When the reaction producing Al(OH)$_{2}$(NH$_{2}$)(H$_{2}$O) plus AlBr(OH)$_{2}$(H$_{2}$O) from Al(OH)$_{2}$(NHAl(OH)$_{2}$(H$_{2}$O))(H$_{2}$O) and HBr in aqueous medium (in pure water, 1 M undissociated molecules, continuum solvation only) is calculated with LC-ωPBE-D3(BJ)/SMD//B3LYP-D4 (remark: checked against only a few measurements), the Gibbs free energy change for the reaction at 25 °C is -69.3 kJ/mol.

We ran ωB97X-D3(BJ) on the gas-phase silylation AlH(CH3)2 + SiH4 → AlH(SiH3)(CH3) + CH4 and found that its entropy change of the reaction at 298 K and 1 bar is 8.9 J/(mol K) and its ZPE contribution to the enthalpy of reaction is 6.7 kJ/mol.

We ran LAK on an O vacancy in an W(110)/monoclinic HfO$_{2}$(010)/W(110) stack with 5.6 more O per nm² (interface 1, m-HfO$_{2}$ side, 6.5 Å from the electrode's surface plane, site bonded to 3 Hf, 9.4×10¹³ /cm²) (remark: one site in one model; not checked against measurements) and found that its E$_{form}$ (E$_{F}$ = electrode Fermi level, μ referenced to molecular O$_{2}$) is 6.68 eV, its ΔE(O at this site → O interstitial inside the metal electrode), negative if downhill is 7.33 eV and its energy cost of taking O from this site to the nearer interface (negative = energy gain) is 2.77 eV.

When the model's 3 Ta atoms bonded to five N in the electrode in a stack of TaN(001)/amorphous SiO$_{2}$/TaN(001) with an excess of 4.0 O atoms nm⁻² is calculated with PBEsol on r2SCAN geometries (remark: atoms' shifts narrowly missed their lab check; one small model of the interface), the mean Ta 4f XPS binding-energy shift (initial-state approximation, referenced to the mean line position inside the electrode) is 0.06 eV, the lowest Ta 4f binding energy shift without final-state screening, with zero at the mean line in the electrode interior is 0.01 eV and the Ta 4f ΔBE (initial state, max) vs. the electrode-interior average is 0.08 eV.

We ran scalar-relativistic r2SCAN on an isolated pair of neutral Ru and Xe atoms (lowest electronic state found, head-on collision, by centre-of-mass energy) (remark: not checked against measurements) and found that its minimum internuclear distance at a collision energy of 1 eV is 2.336 Å, its minimum internuclear distance at a collision energy of 3 eV is 2.058 Å, its minimum internuclear distance at a collision energy of 10 eV is 1.789 Å, its minimum internuclear distance at a collision energy of 30 eV is 1.527 Å, its minimum internuclear distance at a collision energy of 100 eV is 1.239 Å and its minimum internuclear distance at a collision energy of 300 eV is 0.979 Å.

When Ti-alloyed polar Pca2₁ Hf$_{0.5}$Zr$_{0.5}$O$_{2}$ with Ti on 6.25% of cation sites (one Hf$_{15}$Zr$_{15}$Ti$_{2}$O$_{64}$ quasi-random supercell as a single-domain (001) film, equibiaxial strain of -1%, Voigt axes set with 1 on the long axis and 3 on the polarization vector counted from the fluorite structure) is calculated with r2SCAN+rVV10 (remark: not checked against measurements), the e$_{33}$ is -1.30 C/m², the e$_{31}$ is -1.65 C/m², the e$_{32}$ is -1.88 C/m², the e$_{15}$ is -0.25 C/m² and the e$_{24}$ is 0.80 C/m².

When a carbon-for-oxygen substitution complexed with a tin-for-gallium substitution (C$_\text{O}$–Sn$_\text{Ga}$) in monoclinic Ga$_{2}$O$_{3}$ (charge -1, at a 4-fold site of O and a 6-fold site of Ga, C1 symmetry, local vibrational mode: the only one, mainly a stretch of Ga-C) is calculated with r²SCAN, the proportion of the vibrational mode's kinetic energy localised on the carbon of the defect is 0.89 and the mode KE fraction on one Ga (1.87 Å from defect C) is 0.04.

We ran r2SCAN + T-matrix and Boltzmann transport on an arsenic-for-indium substitution (As$_\text{In}$) in zinc-blende InP (neutral charge state, defect density 1×10²⁰ cm⁻³) (remark: this method missed its lab check) and found that its decrease in the lattice contribution to the thermal conductivity at room temperature is 74 % and its additional thermal resistivity at room temperature is 45 m K/kW.

When Ga/Ta co-substituted Pca2₁ ZrO$_{2}$ (Ga on 3.12% of cation sites, Ta on 3.12% of cation sites) (zero pressure, one Zr$_{30}$GaTaO$_{64}$ SQS) is calculated with r2SCAN+rVV10, the theoretical density is 6.170 g/cm^3 and the ω$_{eff}$ of the polar phonons is 302 cm⁻¹.

We ran HSE06 on r2SCAN geometries on a Zn atom (bonded to 5 O; to 6 O without the defect; 2.57 Å from the defect) at an O vacancy holding two H (charge +2; as one H on metal and a hydroxyl; the missing O was bonded to 1 In, 1 Ga and 1 Zn; nearest metals Ga at 1.8 Å, In at 2.4 Å, Zn at 2.5 Å, Zn at 3.0 Å and Ga at 3.6 Å) in am-InGaZnO$_{4}$ (remark: such values missed their lab check; a learned potential made the glass) and found that its nuclear quadrupole coupling constant C_Q of ⁶⁷Zn is -24.4 MHz.

When CH$_{3}$O(ads) → CH$_{3}$(ads) + O(ads) on Al-terminated γ-TiAl(110) is calculated with optB88-vdW//rev-vdW-DF2 (remark: the same calculation in rev-vdW-DF2 missed its lab check; the program warned about an electronic state), the reaction barrier measured from the adsorbed reactant is 1.05 eV.

We ran harmonic transition-state theory on RPBE//rev-vdW-DF2 on CHNH* → HCN* + H* on the Mo/N-terminated β-Mo$_{2}$N(001) surface and found that its log10 k$_{f}$(200 °C) in s⁻¹ is 2.8, its log10 k$_{f}$(300 °C) in s⁻¹ is 4.7, its log10 k$_{f}$(400 °C) in s⁻¹ is 6.0 and its 300 °C reverse rate constant per site at unit coverages, log10(k/s⁻¹) is 3.5.